Simulation summary

gallium nitride, cadmium–aluminum defect pair (CdGa–AlGa), charge 0, spin 1/2, about Cs symmetry, nucleus: Ga with 4 N at 1.92 to 1.96 Å, 5.16 Å from the atom with the most spin, mean of 2 alike
functional: HSE06
remark: the isotropic part lacks core polarization
principal ⁶⁹Ga hyperfine value (smallest in size): -8.40 MHz
principal ⁶⁹Ga hyperfine value (middle in size): -14.3 MHz
principal ⁶⁹Ga hyperfine value (largest in size): -15.5 MHz

zinc-blende GaAs (space group F-43m), B on Ga's site next to interstitial H, charge 0, spin 1/2, about C3v symmetry, nucleus: Ga with 4 As at 2.45 to 2.46 Å, 10.49 Å from the atom with the most spin, mean of 3 alike
functional: HSE06
remark: the isotropic part lacks core polarization
principal ⁶⁹Ga hyperfine value (smallest in size): 5.63 MHz
principal ⁶⁹Ga hyperfine value (middle in size): 5.88 MHz
principal ⁶⁹Ga hyperfine value (largest in size): 6.19 MHz